Q: What does r2SCAN give for Rh on Pt's site at the coherent twin boundary on (111) in Pt (space group Fm-3m)?
A: The magnetic moment of Rh (on the site nearest the fault plane) is 0.76 μB and the magnetic moment of Rh (far from the fault) is 0.69 μB.